Simulation summary

Crystal & Space group & Case & Method & Remark & Result \\
\hline
ordered In$_{0.75}$Ga$_{0.25}$N & Pm, monoclinic & +3% [010] uniaxial strain, lateral dimensions fixed & MACE-MPA-0 (machine-learned potential) & - & energy relative to the unstrained cell 7.968 meV/atom; uniaxial stress, positive in tension 5.557 GPa \\
GaIn$_2$Sb$_3$ & Pm, monoclinic & +3% axial strain in the [001] direction & PET-OMat-S (machine-learned potential) & - & energy relative to the unstrained cell 6.165 meV/atom; uniaxial stress, positive in tension 1.939 GPa \\
Zn$_3$MgS$_2$Se$_2$ & Pm, monoclinic & sheared by +3.6% between the [001] and [100] axes & RPBE & - & energy relative to the unstrained cell 1.869 meV/atom; shear stress 0.688 GPa \\
Mo3Sb7 & Im-3m & +1% uniaxial strain along [111] & PET-OMAD-S (machine-learned potential) & - & energy relative to the unstrained cell 1.128 meV/atom; uniaxial stress, positive in tension 1.665 GPa \\
GaTlZnO$_4$ & R3m, rhombohedral & +2.25% biaxial (10$\bar{1}$0) strain at constant perpendicular cell length & DFT-PBEsol & - & energy relative to the unstrained cell 12.13 meV/atom; mean in-plane stress, positive in tension 7.072 GPa \\
hcp aluminum & P6$_3$/mmc, hexagonal & (0001) biaxial strain, ε = -0.5% & PET-OMat-S (machine-learned potential) & - & energy relative to the unstrained cell 0.375 meV/atom; mean in-plane stress, positive in tension -0.716 GPa \\
Pd2NiB3 & Cmcm & +3% uniaxial strain along [010], other dimensions held & CHGNet 0.3.0 (machine-learned potential) & - & energy relative to the unstrained cell 6.784 meV/atom; uniaxial stress, positive in tension 7.102 GPa \\
MgZnO2 & P-3m1 & +1.2% uniaxial strain along [11-20] & rigid-ion Morse (force field) & - & energy relative to the unstrained cell 1.099 meV/atom; uniaxial stress, positive in tension 3.130 GPa \\
SrAl2ZrO6 & Imm2 & -0.8% biaxial strain in the (001) plane & rigid-ion Morse (force field) & - & energy relative to the unstrained cell 1.409 meV/atom; mean in-plane stress, positive in tension -2.719 GPa \\
Zn$_3$P$_2$ (zinc phosphide) & Ia$\bar{3}$, cubic & (001) biaxial strain, ε = +3% & DFT-PBE & - & energy relative to the unstrained cell 9.829 meV/atom; mean in-plane stress, positive in tension 2.717 GPa \\
TiZrBa$_2$O$_6$ & P4/mmm, tetragonal & +3% axial strain in the [110] direction & RPBE & - & energy relative to the unstrained cell 8.028 meV/atom; uniaxial stress, positive in tension 5.680 GPa \\
LiBr (lithium bromide) & P6$_3$/mmc, hexagonal & -3% biaxial (10$\bar{1}$0) strain at constant perpendicular cell length & PET-OMAD-S+D3(BJ) (machine-learned potential) & - & energy relative to the unstrained cell 8.718 meV/atom; mean in-plane stress, positive in tension -2.825 GPa \\
WP (tungsten phosphide) & I4$_1$md, tetragonal & +2% axial strain in the [100] direction & SevenNet-0 (machine-learned potential) & - & energy relative to the unstrained cell 1.307 meV/atom; uniaxial stress, positive in tension 1.433 GPa \\
Mg2MnSe3 & C2/m & +2% biaxial strain in the (100) plane, other dimensions held & PET-OMat-S (machine-learned potential) & - & energy relative to the unstrained cell 7.654 meV/atom; mean in-plane stress, positive in tension 2.819 GPa \\
Pr3InN & Pm-3m & +1.6% (001) biaxial strain, out-of-plane dimension fixed & PET-OMat-S (machine-learned potential) & - & energy relative to the unstrained cell 6.900 meV/atom; mean in-plane stress, positive in tension 2.551 GPa \\
Mn4Ni3Pd & Im-3m & +1% biaxial strain in the (111) plane & SevenNet-0 (machine-learned potential) & - & energy relative to the unstrained cell 1.993 meV/atom; mean in-plane stress, positive in tension 2.353 GPa \\
TaNbAsP & Imm2 & +0.8% biaxial strain in the (001) plane & PET-OMAD-S (machine-learned potential) & - & energy relative to the unstrained cell 1.823 meV/atom; mean in-plane stress, positive in tension 2.344 GPa \\
Ga$_3$InY$_2$N$_6$ & P31m, trigonal & (0001) biaxial strain, ε = -3% & PET-MAD-S 1.6 (machine-learned potential) & - & energy relative to the unstrained cell 18.15 meV/atom; mean in-plane stress, positive in tension -7.152 GPa \\
ordered Na$_{0.25}$Li$_{0.75}$H & Pmmm, orthorhombic & (100) biaxial strain, ε = -0.75% & SevenNet-0+D3(BJ) (machine-learned potential) & - & energy relative to the unstrained cell 0.368 meV/atom; mean in-plane stress, positive in tension -0.929 GPa \\
HfZrVTe6 & P3m1 & +3% uniaxial strain along [1-100] & PBE+D3(BJ) & doubtful & energy relative to the unstrained cell 4.084 meV/atom \\
Hf$_2$BiKO$_6$ & Pmm2, orthorhombic & -1.5% axial strain in the [100] direction & PET-OMat-S (machine-learned potential) & - & energy relative to the unstrained cell 2.182 meV/atom; uniaxial stress, positive in tension -3.280 GPa \\
MoSnS$_4$ & P$\bar{6}$m2, hexagonal & +4.5% axial strain in the [0001] direction & r²SCAN+rVV10 & - & energy relative to the unstrained cell 3.689 meV/atom; uniaxial stress, positive in tension 1.289 GPa \\
GaIn$_2$As$_3$ & P6$_3$mc, hexagonal & +1% biaxial (0001) strain at constant perpendicular cell length & PBEsol+D3(BJ) & - & energy relative to the unstrained cell 2.101 meV/atom; mean in-plane stress, positive in tension 1.476 GPa \\
CaBa$_2$B$_2$O$_6$ & C2/m, monoclinic & -3% biaxial (001) strain at constant perpendicular cell length & PET-OMAD-S (machine-learned potential) & - & energy relative to the unstrained cell 22.14 meV/atom; mean in-plane stress, positive in tension -9.372 GPa \\